Computed values

PET-OMat-S (machine-learned potential) gives B20 nickel monosilicide (under uniaxial strain of -1% in the [001] direction) a strain-induced change in total energy of 0.235 meV/atom and a uniaxial normal stress (compression negative) of -0.791 GPa.
PET-OMAD-S (machine-learned potential) predicts that ZrTiSn2S8 [C2/m] (-2.4% biaxial strain parallel to (001)) has a strain-induced change in total energy of 8.193 meV/atom and an average in-plane stress (σxx + σyy)/2 (tensile > 0) of -2.646 GPa.
PBE+D3(BJ) gives greenockite (cadmium(II) sulfide) (under uniaxial strain of -2% in the [11-20] direction) a strain-induced change in total energy of 1.441 meV/atom and a uniaxial normal stress (compression negative) of -0.917 GPa.
CHGNet 0.3.0 (machine-learned potential) predicts that LaY3O6 [R3] (-0.5% biaxial strain in the (0001) plane) has a strain-induced change in total energy of 0.481 meV/atom and an average in-plane stress (σxx + σyy)/2 (tensile > 0) of -0.995 GPa.
PET-OMat-S (machine-learned potential) predicts that In2GaAsSb2 [P3m1] (under uniaxial strain of +1% in the [1-100] direction) has a strain-induced change in total energy of 0.587 meV/atom and a uniaxial normal stress (compression negative) of 0.579 GPa.
PET-OMat-S (machine-learned potential) predicts that Ga4Al3P7 [R3m] (+2% biaxial strain parallel to (0001)) has a strain-induced change in total energy of 9.089 meV/atom and an average in-plane stress (σxx + σyy)/2 (tensile > 0) of 3.376 GPa.
MACE-MPA-0 (machine-learned potential) gives kyawthuite (bismuth antimonate) [C2/c] (under +1.2% shear between [010] and [001]) a strain-induced change in total energy of 0.570 meV/atom and a shear stress component of 1.090 GPa.
GGA-PBEsol predicts that MgZnCd2O4 [Cmc21] (-3.6% biaxial strain in the (010) plane, other dimensions held) has a strain-induced change in total energy of 30.04 meV/atom and an average in-plane stress (σxx + σyy)/2 (tensile > 0) of -9.977 GPa.
LDA gives ZrSnSSe3 [P3m1] (-1% biaxial strain parallel to (0001)) a strain-induced change in total energy of 1.997 meV/atom and an average in-plane stress (σxx + σyy)/2 (tensile > 0) of -1.441 GPa.
PET-OMAD-S (machine-learned potential) predicts that YNb3C3 [P-6m2] (+3% biaxial strain parallel to (0001), zero out-of-plane strain) (remark: doubtful: it relaxed to a cell whose proportions differ from the given one's by over 8%) has a strain-induced change in total energy of 31.82 meV/atom and an average in-plane stress (σxx + σyy)/2 (tensile > 0) of 10.17 GPa.
PBE+D3 gives Si2GeO6 [C222] (under uniaxial strain of +1.6% in the [100] direction) a strain-induced change in total energy of 1.207 meV/atom and a uniaxial normal stress (compression negative) of 1.678 GPa.
rVV10 gives Si2CGe [Cm] (-0.5% biaxial strain parallel to (001)) (remark: doubtful) a strain-induced change in total energy of -0.068 meV/atom.